Computed values

Nb2ZrSnS8 (P2/m, monoclinic)
functional: rVV10
average DOS within approximately ±0.4 eV of the Fermi level: 0.458 states/eV per atom

BiY2O2 (I4/mmm, tetragonal), O-site Se, 1 in 10
functional: HSE
average DOS within approximately ±0.4 eV of the Fermi level: 0.088 states/eV per atom

LaMgSi2 (I41/amd, tetragonal), La-site Zr, 1 in 8
functional: r²SCAN
average DOS within approximately ±0.4 eV of the Fermi level: 0.273 states/eV per atom

MoZr2HfN4 (P3m1, trigonal), neutral Zr-on-Hf antisite, 32-atom cell
functional: r2SCAN+SOC
average DOS within approximately ±0.4 eV of the Fermi level: 0.503 states/eV per atom

NbTiCAs (P63mc, hexagonal), neutral missing Nb atom, 32-atom cell
functional: r²SCAN
average DOS within approximately ±0.4 eV of the Fermi level: 0.401 states/eV per atom

Al2Co4NbTi (P-4m2, tetragonal), neutral Al-on-Ti antisite, 32-atom cell
functional: r2SCAN+rVV10
average DOS within approximately ±0.4 eV of the Fermi level: 0.716 states/eV per atom

Al3Ga2NiSc3 (P31m, trigonal), Ga-site Hg, 1 in 6
functional: GGA-PBEsol
average DOS within approximately ±0.4 eV of the Fermi level: 0.368 states/eV per atom

V3Nb5C3N5 (P3m1, trigonal), C-site O (next to 6 V), 16.7% O
functional: HSE
average DOS within approximately ±0.4 eV of the Fermi level: 0.326 states/eV per atom

TaTi3C (C2/m, monoclinic)
functional: vdW-DF2
average DOS within approximately ±0.4 eV of the Fermi level: 1.024 states/eV per atom

Cr3Hf3As2P (P-6, hexagonal)
functional: HSE
average DOS within approximately ±0.4 eV of the Fermi level: 0.458 states/eV per atom
energy of mixing ΔE_mix (reference states: HfCrP and HfCrAs, both in space group P-62m): 18.12 meV per atom

Ti6CoSb2 (P-62m), neutral Sb vacancy, 27-atom cell
functional: GGA-PBEsol
average DOS within approximately ±0.4 eV of the Fermi level: 1.169 states/eV per atom

Au4Mg4Ba5 (P-1, triclinic)
functional: GGA-PBEsol
average DOS within approximately ±0.4 eV of the Fermi level: 0.756 states/eV per atom

RhPdCaGe2 (I-4m2, tetragonal), neutral native Ca interstitial, 25-atom cell
functional: optB88-vdW
average DOS within approximately ±0.4 eV of the Fermi level: 0.454 states/eV per atom

AgLa2Si3 (Fmmm, orthorhombic), neutral Ag-on-Si antisite (site 2 of 2), 24-atom cell
functional: HSE
average DOS within approximately ±0.4 eV of the Fermi level: 0.380 states/eV per atom

D03 triiron silicide, Si-site Cu, 12.5% Cu
functional: r²SCAN
average DOS within approximately ±0.4 eV of the Fermi level: 0.734 states/eV per atom
spin polarisation in the vicinity of the Fermi level: -40.60 %
net spin magnetic moment per cell: 51.21 μ_B
largest local spin magnetic moment μ_spin: 2.546 μ_B

NbTaSi3C5 (P3m1, trigonal), Ta-site W, 1 in 4
functional: r²SCAN
average DOS within approximately ±0.4 eV of the Fermi level: 0.321 states/eV per atom

Al2Cu3NiHf2 (P3m1, trigonal), Hf-site W (14-fold site), 1 in 8
functional: r²SCAN
average DOS within approximately ±0.4 eV of the Fermi level: 0.392 states/eV per atom

In3Au12Cr (P4/mmm, tetragonal)
functional: SOGGA
average DOS within approximately ±0.4 eV of the Fermi level: 0.385 states/eV per atom
spin polarisation in the vicinity of the Fermi level: 0.78 %
largest local spin magnetic moment μ_spin: 3.641 μ_B

Ni4Hf3Si4 (Immm, orthorhombic)
functional: r2SCAN+rVV10
average DOS within approximately ±0.4 eV of the Fermi level: 0.342 states/eV per atom

Al9Ni2 (P21/c, monoclinic), neutral missing Al atom (site 5 of 5), 44-atom cell
functional: HSE
average DOS within approximately ±0.4 eV of the Fermi level: 0.253 states/eV per atom

La2Rh3ZnP4 (P-4m2), Li substituting for Zn, 1 in 4
functional: r²SCAN
average DOS within approximately ±0.4 eV of the Fermi level: 0.374 states/eV per atom

Sn2YCa (P4/mmm, tetragonal)
functional: PBEsol+D3(BJ)
average DOS within approximately ±0.4 eV of the Fermi level: 0.573 states/eV per atom
Hill-averaged shear modulus GH: 31.46 GPa
VRH-averaged elastic modulus E: 79.95 GPa
elastic constant C11: 90.07 GPa
elastic constant C12: 28.14 GPa
elastic constant C13: 46.09 GPa

Mo2Re2S5Te2Se (Pm)
functional: vdW-DF2
average DOS within approximately ±0.4 eV of the Fermi level: 0.411 states/eV per atom

UBiTe (P4/nmm), neutral Bi-on-U antisite, 24-atom cell
functional: SCAN+rVV10
average DOS within approximately ±0.4 eV of the Fermi level: 2.123 states/eV per atom
spin polarisation in the vicinity of the Fermi level: 89.60 %
net spin magnetic moment per cell: 18.64 μ_B
largest local spin magnetic moment μ_spin: 2.688 μ_B

alpha-nickel(II) sulfide, S-site P, under -1.5% of biaxial strain in the (0001) plane, 5.56% P
functional: DFT-LDA
average DOS within approximately ±0.4 eV of the Fermi level: 0.650 states/eV per atom

B5N4P (Imm2), O substituting for N (site 2 of 2), 1 in 20
functional: GGA-PBEsol
average DOS within approximately ±0.4 eV of the Fermi level: 0.047 states/eV per atom

AlNb5 (C2/m, monoclinic), Al-site Cd, 1 in 4
functional: GGA-PBEsol
average DOS within approximately ±0.4 eV of the Fermi level: 0.916 states/eV per atom

uranium dibismuthide (P4/nmm, tetragonal)
functional: DFT-LDA
remark: not the ground state
average DOS within approximately ±0.4 eV of the Fermi level: 2.432 states/eV per atom
spin polarisation in the vicinity of the Fermi level: 77.72 %
largest local spin magnetic moment μ_spin: 1.849 μ_B
measured: ordered moment = 2.1 μB (Cu2Sb type, for U, neutron diffraction)

Sn3In3Au4 (P3m1, trigonal), Au-site Cu (site 1 of 4), 1 in 12
functional: r2SCAN+SOC
average DOS within approximately ±0.4 eV of the Fermi level: 0.343 states/eV per atom

Cu5Pd (Cmmm, orthorhombic), Pd-site Zn, 16.7% Zn
functional: HSE03
average DOS within approximately ±0.4 eV of the Fermi level: 0.240 states/eV per atom

ZnSc2La (P4/mmm, tetragonal), neutral missing La atom, 32-atom cell
functional: DFT-LDA
average DOS within approximately ±0.4 eV of the Fermi level: 1.295 states/eV per atom

ZnPdLa2As2O2 (P-4m2, tetragonal), neutral missing O atom (site 2 of 2), 32-atom cell
functional: r²SCAN
average DOS within approximately ±0.4 eV of the Fermi level: 0.365 states/eV per atom